compound; case; method; remark; Fermi level position above the In₀.₅Ga₀.₅As VBM where the stable charge state changes between +1 and -1 [eV]; conduction band minimum of In₀.₅Ga₀.₅As minus the (+1/-1) charge transition level [eV]; (+1/-1) charge transition level above the VBM of amorphous Al₂O₃ [eV]; depth of the (+1/-1) defect level below the conduction band edge of amorphous Al₂O₃ [eV]
O_As near the Al₂O₃/As-terminated In₀.₅Ga₀.₅As(001) interface; interface 1, upper (001) surface of In₀.₅Ga₀.₅As, As-terminated, adjoining Al₂O₃: site 4.4 Å within In₀.₅Ga₀.₅As, bonded to 2 Ga + 2 In; hybrid DFT (HSE06); "one site in one model; includes a wider rearrangement of the stack; this method missed its lab check"; 0.45; 0.07; 4.52; 0.92